First-principles data

* Sc8C3N [R-3m]: DFT (r2SCAN) ratio of the second-largest to the largest principal plasma energy 1, solar absorptance of a flat surface 59 %, visible light transmission (VLT) at 10 nm film thickness 51 %, quasi-static Q_LSPR (−ε1/ε2) at 633 nm 0.00, optical reflectivity at a wavelength of 633 nm 41 %, variation of reflectance R with polarisation at 633 nm 5 points
* Heusler Cu2ZrAl [Fm-3m]: DFT (r2SCAN) ratio of the second-largest to the largest principal plasma energy 1, solar absorptance of a flat surface 49 %, visible light transmission (VLT) at 200 nm film thickness 0.00 %, quasi-static Q_LSPR (−ε1/ε2) at 555 nm 0.00, optical reflectivity at a wavelength of 555 nm 45 %, variation of reflectance R with polarisation at 555 nm 0 points